DFT results

Crystal	Symmetry	Case	Theory	Remark	Result
Zn2InAl2	I4/mmm	(100) surface, 4.0 Å film	BEEF-vdW	doubtful	N(E) within ~0.2 eV of EF 0.738 states/eV per atom
tetragonal Fe₄CoPd₂Ni	P4/mmm	-	MACE-MPA-0 (machine-learned potential)	-	atomic volume 12.8 Å3/atom
cubic Rb₃AsS₄	I-43m	-	WC	-	conduction-band effective mass 0.66 m₀
Sr5Bi3	P63/mcm	K substituting for Sr (14-fold site), 1 in 20	PBEsol	-	substitution energy E_sub 0.66 eV
Li2Tl	Cmcm	-	r²SCAN	-	lattice parameter a 4.686 Å; lattice parameter b 10.21 Å; unit-cell edge length c 4.749 Å
cubic NaPbIrH₆	F-43m	Bi_Pb defect, 1 out of 4	HSE06	doubtful	total spin moment ms of the cell 0.250 μ_B; largest single-site spin moment (m_max) 0.059 μ_B
DyNiIn2	Cmcm	(001) surface, 3.7 Å film	WC	-	magnetic moment 1.14 Bohr magnetons per atom
Ti2AlN	P63/mmc	F substituting for N, 1 in 8	r²SCAN	-	substitution energy E_sub 1.03 eV
monoclinic Sn₂S₃Se	Cm	freestanding sheet, number of layers: 2	r2SCAN+D3(BJ)	doubtful	valence band maximum below the vacuum level 6.76 eV
cubic CdSn₃Te₄	Pm-3m	-	PBEsol	doubtful	N(E) within ~0.4 eV of EF 0.187 states/eV per atom
monoclinic ZrNi₅Zn₇	C2	Vac_Zn[0] defect (next to 5 Ni, 8 Zn and 1 Zr), supercell size: 26 atoms, reference: pure elements	r²SCAN	-	defect formation enthalpy ΔHf 1.54 eV
Pt2Pd13	P-1	neutral Pd vacancy (site 1 of 7), 30-atom cell, Pd-rich	MACE-MPA-0 (machine-learned potential)	-	defect formation enthalpy ΔHf 1.21 eV
monoclinic NbW₂S₃Te₂Se	Cm	-	vdW-DF	doubtful: it includes the strain energy of another functional's geometry	E_f -0.64 eV per atom
RhCo₂Pt	-	(100)-oriented slab, thickness ≈ 7 Å	r²SCAN	-	vacuum work function 4.69 eV
D019 Ti₃Sn	P6₃/mmc	-	r²SCAN	-	N(E) within ~0.4 eV of EF 1.104 states/eV per atom
monoclinic MgZn₃SSe₃(010) surface	Cm	thickness t = 8.0 Å	HSE06	-	theoretical smallest direct gap 3.367 eV